First-principles data

We ran r2SCAN on HSE06 geometries on the oxygen vacancy paired with a gallium substitutional on zirconium ($\mathrm{V_{O}}$–$\mathrm{Ga_{Zr}}$) in monoclinic zirconium oxide (charge +2, spin 1/2, on the O site with 3 Zr at a mean 2.09 Å, about C1 symmetry, nucleus: Zr with 7 O at 2.03 to 2.68 Å, 2.68 Å from the atom with the most spin) (remark: the isotropic part lacks core polarization; in a test radical the isotropic part was over 25% off the all-electron value) and found that its anisotropic component (A∥ − A$_{iso}$)/2 of the ⁹¹Zr hyperfine tensor is 0.27 MHz.